DFT results

Calculations on the Sn<sub>Ga</sub>-F<sub>O</sub> associate in beta-Ga<sub>2</sub>O<sub>3</sub> (charge 0, on the O site with 3 Ga at 1.84 to 1.94 Å and the Ga site with 6 O at 1.94 to 2.07 Å, atom: O with 2 Ga at 1.82 to 1.83 Å and 1 Sn at 2.13 Å, 2.1 Å from the defect) with HSE06 ΔSCF on r2SCAN geometries (remark: such values missed their lab check) yield an oxygen 1s core-electron binding energy minus its value at the same site in the defect-free lattice of -0.49 eV and an O 1s BE shift referenced to the mean over O sites in the pristine host of -0.36 eV.